We ran rev-vdW-DF2 on the band of the C-C stretch of CH3 bonded to C (mixed with the N-C stretch of CH2 bonded to C and N; the lower in wavenumber of 2 such; one mode per cell) at the reacting site after the step O-H* + (O)2Hf(NEtMe)2* → (O)3Hf(NEtMe)* + HNEtMe (earlier: Hf(NEtMe)4 binds at O-H and loses NEtMe as HNEtMe, then the grafted group loses NEtMe as HNEtMe to another O-H) on amorphous SiO2 slab bearing 4.1 OH per square nanometer of surface (A_cell = 1.5 nm²) (remark: one small patch, and a learned potential made the glass; the product may have lower forms) and found that its mean length of the stretching bonds is 1.528 Å.
We ran PBEsol on the band of the antisymmetric C-H stretch of CH3 bonded to N (the 3rd highest in wavenumber of 3 such; 3 modes per cell) at the reacting site after the step Hf(NMe2)4 → Hf(NMe2)3* + NMe2* on bare Ir(111) surface (A_cell = 1.0 nm²) (remark: the product may have lower forms) and found that its mean length of the stretching bonds is 1.113 Å.
We ran PBEsol on the band of the Si-H stretch of SiH2 bonded to N and O (the lower in wavenumber of 2 such; one mode per cell) at the reacting site before the step O-H* + O-SiH2(NEt2)* → (O)2SiH2* + HNEt2 (earlier: SiH2(NEt2)2 binds at O-H and loses NEt2 as HNEt2) on amorphous InGaZnO4 slab bearing 6.9 OH per square nanometer of surface (A_cell = 1.2 nm²) (remark: one small patch, and a learned potential made the glass) and found that its mean length of the stretching bonds is 1.513 Å.
We ran rev-vdW-DF2 on the band of the symmetric C-H stretch of CH3 bonded to Si (3 modes per cell) at the reacting site after the step SiMe3(NMe2) → SiMe3* + NMe2* on bare Cu(111) surface (A_cell = 0.9 nm²) (remark: the product may have lower forms) and found that its mean length of the stretching bonds is 1.105 Å.
We ran PBEsol on the band of the antisymmetric C-H stretch of CH3 bonded to C (the 3rd highest in wavenumber of 3 such; one mode per cell) at the reacting site after the step ZnEt2 → ZnEt* + Et* on bare Mo(110) surface (A_cell = 1.1 nm²) (remark: the product may have lower forms) and found that its mean length of the stretching bonds is 1.107 Å.
We ran r2SCAN+rVV10 on the band of the antisymmetric C-H stretch of CH3 bonded to C (4 modes per cell) at the reacting site after the step ZnEt* → Zn* + Et* (earlier: ZnEt2 dissociates at its bond to Et) on bare Ru(0001) surface (A_cell = 1.0 nm²) (remark: the product may have lower forms) and found that its mean length of the stretching bonds is 1.093 Å and its Cartesian force constant between the bond's two atoms (along the bond) is 29.8 eV/Å².
When the band of the symmetric N-H stretch of NH2 bonded to Si (one mode per cell) at the reacting site after the step N-H* + Hf(NEtMe)4 → N-Hf(NEtMe)3* + HNEtMe on NH2/NH-terminated β-Si3N4(0001) (6.0 NH2 nm⁻², 6.0 NH nm⁻²) (A_cell = 1.5 nm²) is calculated with rev-vdW-DF2 (remark: the product may have lower forms), the mean length of the stretching bonds is 1.023 Å.
When the band of the C-C stretch of CH3 bonded to C (mixed with the rock of CH3 bonded to C; the higher in wavenumber of 2 such; 3 modes per cell) at the reacting site after the step Si-H* + Hf(NEtMe)4 → Si-Hf(NEtMe)3* + HNEtMe on Si(111) with each topmost Si atom capped by a single H (A_cell = 1.2 nm²) is calculated with PBEsol (remark: the product may have lower forms), the mean length of the stretching bonds is 1.523 Å.